Computed values

hexagonal ZrO, K at the Zr position (KZr) (6-fold site), site fraction 1/18 / PBEsol / DOS within ~0.4 eV of E_F 0.242 states/eV per atom
Ti2ZnSb3 in P-4m2, neutral Ti vacancy, 24-atom cell / SOGGA / DOS within ~0.4 eV of E_F 0.693 states/eV per atom
(100) orthorhombic WPt5 surface in Cmmm, #65, 7.8 Å thick layer / PBEsol / DOS within ~0.2 eV of E_F 0.890 states/eV per atom
cubic Ni3Si in Pm-3m, #221, Pt at the Ni position (PtNi), site fraction 1/24 / r2SCAN / ΔE_sub 0.14 eV
orthorhombic Sr3PdP4 in Immm, #71, Na at the Sr position (NaSr) (8-fold site), site fraction 1/12 / HSE06 (remark: doubtful: it includes the strain energy of another functional's geometry) / ΔE_sub 2.05 eV
tetragonal Ba2YAg3Bi4 in P-4m2, #115 / vdW-DF2 / DOS within ~0.4 eV of E_F 0.432 states/eV per atom
monoclinic La6BiSbO6 in Cm, #8 / PBEsol / calculated bandgap energy 0.54 eV
Ti4Nb4Zn in I4/mmm, (100) surface, 18.7 Å film / HSE06 / vacuum work function 3.50 eV
(001) triclinic CuPbAsO4 surface in P-1, #2, 15.0 Å thick layer / r2SCAN / mean nearest-neighbour distance 1.819 Å / height difference between the highest and lowest nuclei in the film 13.89 Å / shortest interatomic contact 1.666 Å
monoclinic AsP in P21/m, #11, 2D sheet, 2-layer slab / r2SCAN+D4 / valence band maximum below the vacuum level 5.53 eV
orthorhombic GaAlS2Se in Cmc21, #36 / r2SCAN+D3(BJ) (remark: doubtful) / hole effective mass (harmonic mean over directions) 0.820 m0
orthorhombic TaCoTe5 in Cmcm, #63, 2D sheet, 2-layer slab / r2SCAN / DOS within ~0.2 eV of E_F 0.489 states/eV per atom